First-principles data

Crystal & Space group & System & Theory & Remark & Total spin population on the In atoms [electrons] & Total spin population on the O atoms [electrons] \\
\hline
bixbyite In$_{2}$O$_{3}$ & Ia$\bar{3}$, #206 & v$_\text{In}$ center, charge state +2, total spin 3/2, In site with CN = 6 (avg. In–O 2.19 Å), point group ≈ C2 & DFT-HSE06 & a lower, rearranged state exists; the state is in doubt; the ground state is unsure & -0.04 & 3.04 \\